Q: What does r2SCAN+rVV10 give for LuBiO4 [P4/nbm, No. 125]?
A: The B0 is 162 GPa.

Q: What does PBEsol give for Ca8Pa7TeF48 [Fm-3m]?
A: The B0 is 54 GPa.

Task: estimate the r2SCAN result for Ag16FeAl7B8O32 [I-4, No. 82].
Answer: B0 157 GPa

Task: estimate the r2SCAN+U result for Bi2Mg8O11 [C2].
Answer: B0 94 GPa

Task: estimate the PBEsol result for AcNi2B2 [I4/mmm].
Answer: B0 122 GPa

Q: What does r2SCAN+U give for Ca7ZnMn8Te8O48 [P312, No. 149]?
A: The B0 is 119 GPa.

Q: What does r2SCAN+rVV10 give for K3NbTeS3 [P1, No. 1]?
A: The B0 is 19 GPa.

Task: estimate the r2SCAN result for TmAlO3 [Pnma].
Answer: B0 221 GPa